Crystal	Case	Functional	Cr–As distance to the 4 nearest As neighbors [Å]	Cr–As bond-stretching stiffness for each of the 4 As atoms closest to Cr [eV/Å²]	Cr–Ga distance to the 6 nearest Ga neighbors [Å]	Cr–Ga bond-stretching stiffness for each of the 6 Ga atoms closest to Cr [eV/Å²]
zinc blende gallium arsenide	point defect Cr_i, +1 charge state with 5 unpaired e⁻	GGA-PBEsol	2.54	3.8	2.88	1.0